DFT results

| Compound | Space group | Case | Method | Result |
|---|---|---|---|---|
| Mg-Y-Ni-Au compound MgY2NiAu | Cmmm | - | GGA-PBEsol | density 7.170 g/cm³; mean distance to the nearest neighbour 2.799 Å; lattice constant a 10.56 Å; lattice constant b 11.12 Å; lattice constant c 3.613 Å; mean distance from the Au site to its 9 nearest neighbours 2.989 Å |
| CoNiGeSi | P2_1 | +1% biaxial strain in the (001) plane | GGA-PBE | density of states within about 0.2 eV of the Fermi level 0.457 states/eV per atom |